Simulation summary

r2SCAN gives Hf4ZrPd [P4/mmm, no. 123] a Pd quadrupolar coupling magnitude of 83.8 MHz and a Pd NQR frequency ν_NQR (highest line) of 25.2 MHz.
r2SCAN predicts that BaCa2Mg2 [P4/mbm, no. 127] has a Ca quadrupolar coupling magnitude of 1.37 MHz, a Ca NQR frequency ν_NQR (highest line) of 0.269 MHz, an electric field gradient (EFG) V_zz at magnesium nuclei of -0.11 ×10²¹ V/m², a quadrupole asymmetry parameter for magnesium of 0.01, a Mg quadrupolar coupling magnitude of 0.538 MHz and a Mg NQR frequency ν_NQR (highest line) of 0.161 MHz.